First-principles data

TaRuNiCu (Pmmm, No. 47), (001) in-plane biaxial strain of -2.4% by PET-OMat-S (machine-learned potential) -> volume 13.1 Å³/atom
In8SnPb (C2/m, No. 12) by HSE12s -> calculated band gap 0.00 eV
BaAuGa3 (I4mm, No. 107) by DFT-PBEsol -> elastic constant C33 101.3 GPa, elastic constant C44 39.52 GPa, Drude plasma energy (mean over directions) 5.292 eV, Drude plasma energy (in the basal plane) 5.657 eV, Drude plasma energy (along c) 4.475 eV, resistivity times mean free path, ρλ (mean over directions) 13.57 10⁻¹⁶ Ω m²
Ba2CrNbS5O (I4mm, No. 107) by DFT-r2SCAN (remark: not the ground state) -> formation energy -1.81 eV/atom
TaMo (Fd-3m, No. 227) by DFT-HSE06 -> calculated band gap 0.00 eV
CdSc2Ag (P4/mmm, No. 123) by MS2 -> formation energy -0.33 eV/atom
FeCo4Ni (P3m1, No. 156) by DFT-PBEsol -> density of states within about 0.2 eV of the Fermi level 1.097 states/eV per atom, spin polarisation near the Fermi level -50.18 %, shear modulus (Hill average) 87.95 GPa, Young's modulus (Hill average) 232.4 GPa, elastic constant C11 356.9 GPa, elastic constant C12 191.7 GPa
EuTi2Ir2 (I4/mmm, No. 139), using the CaTi2Ir2 cell parameters by PBEsol+U -> density of states within about 0.2 eV of the Fermi level 0.858 states/eV per atom, spin polarisation near the Fermi level 14.37 %, largest spin moment on one atom 6.706 μB
LaMnSbO6 (P312, No. 149), (10-10) in-plane biaxial strain of -2% by B3PW91 -> largest spin moment on one atom 2.873 μB
ordered Nb0.5Ta0.5Mo2 (Cmmm, No. 65) by PET-OMat-S (machine-learned potential) -> lowest optical phonon at the zone centre (negative if imaginary) 154.9 cm⁻¹
NaAg2InCl6 (R3, No. 146), (0001) in-plane biaxial strain of -3% by DFT-r2SCAN (remark: without LO-TO splitting) -> highest zone-center phonon frequency 277 cm-1
CaPdH6 (R-3m) by DFT-r2SCAN -> hole mass (harmonic mean over directions) 0.367 m_e
BaMgSe2 (Cmcm), on the lattice of BaMgS2 by DFT-PBEsol -> calculated band gap 1.48 eV
HfZrSi (P63/mmc, No. 194) by PET-OMat-S (machine-learned potential) -> volume 18.8 Å³/atom
calcium thioaluminate (I422, No. 97) by DFT-PBEsol -> lowest optical phonon at the zone centre (negative if imaginary) 74.64 cm⁻¹, mean electronic relative permittivity 5.276, mean lattice thermal conductivity at 300 K 2.906 W/(m K), lattice thermal conductivity across the c axis at 300 K 1.468 W/(m K), lattice thermal conductivity along the c axis at 300 K 5.783 W/(m K), mean lattice thermal conductivity at 300 K with a single isotope of each element 2.927 W/(m K)
SrCaLa2Pt (P4/mmm, No. 123) by DFT-r2SCAN -> formation energy -0.48 eV/atom